{"compound": "MgLa2O4", "space_group": "Cmce, #64", "system": "copper at the magnesium position, on 1 of 4 sublattice sites", "method": "vdW-DF-cx", "total spin magnetic moment of the cell [μ_B]": 1, "largest local magnetic moment (spin contribution) [μ_B]": 0.557}
{"compound": "Sr2Ir", "system": "(110)-oriented slab, thickness: approx. 8 Å", "method": "r2SCAN", "work function Φ [eV]": 2.79}